According to HSE06 hybrid DFT, Ba2S5O (C2) (remark: doubtful: the cell and its end members may not have kept one structure) has a ΔH_mix relative to BaO3 (Aea2) and BaS3 (Aea2) of 73.46 meV/atom.